When Si1 Ti5 (space group P-62m, No. 189) is calculated with r2SCAN, the imaginary part of the interband dielectric function at 3 eV is 17 and the imaginary part of the interband dielectric function at 5 eV is 7.7.
We ran r2SCAN on Ca2RhPtZn (space group Imm2) and found that its imaginary part of the interband dielectric function at 0.5 eV is 33, its imaginary part of the interband dielectric function at 0.75 eV is 29, its imaginary part of the interband dielectric function at 1 eV is 19, its imaginary part of the interband dielectric function at 1.25 eV is 15, its imaginary part of the interband dielectric function at 1.5 eV is 16 and its imaginary part of the interband dielectric function at 2 eV is 12.
When CuMnS2 (space group I-42d) is calculated with r2SCAN, the imaginary part of the interband dielectric function at 3 eV is 6.4 and the imaginary part of the interband dielectric function at 5 eV is 2.0.
When Sb1 Si2 Zr5 (space group I4/mcm, No. 140) is calculated with r2SCAN, the imaginary part of the interband dielectric function at 0.5 eV is 67, the imaginary part of the interband dielectric function at 0.75 eV is 42, the imaginary part of the interband dielectric function at 1 eV is 26, the imaginary part of the interband dielectric function at 1.25 eV is 19, the imaginary part of the interband dielectric function at 1.5 eV is 19 and the imaginary part of the interband dielectric function at 2 eV is 15.
We ran r2SCAN on Zr3Ru (space group P4/mmm) and found that its imaginary part of the interband dielectric function at 0.5 eV is 72, its imaginary part of the interband dielectric function at 0.75 eV is 55, its imaginary part of the interband dielectric function at 1 eV is 34, its imaginary part of the interband dielectric function at 1.25 eV is 26, its imaginary part of the interband dielectric function at 1.5 eV is 23 and its imaginary part of the interband dielectric function at 2 eV is 24.
We ran r2SCAN on Cu4 Y3 Zn2 (space group Amm2, No. 38) and found that its imaginary part of the interband dielectric function at 0.5 eV is 91, its imaginary part of the interband dielectric function at 0.75 eV is 62, its imaginary part of the interband dielectric function at 1 eV is 31, its imaginary part of the interband dielectric function at 1.25 eV is 17, its imaginary part of the interband dielectric function at 1.5 eV is 15 and its imaginary part of the interband dielectric function at 2 eV is 12.
We ran r2SCAN on Mo1 Pd1 Pt14 (space group P4/mmm, No. 123) and found that its imaginary part of the interband dielectric function at 0.5 eV is 220, its imaginary part of the interband dielectric function at 0.75 eV is 114, its imaginary part of the interband dielectric function at 1 eV is 92, its imaginary part of the interband dielectric function at 1.25 eV is 61, its imaginary part of the interband dielectric function at 1.5 eV is 46 and its imaginary part of the interband dielectric function at 2 eV is 25.
We ran r2SCAN on N1 Re3 (space group P-6m2, No. 187) and found that its imaginary part of the interband dielectric function at 3 eV is 20 and its imaginary part of the interband dielectric function at 5 eV is 22.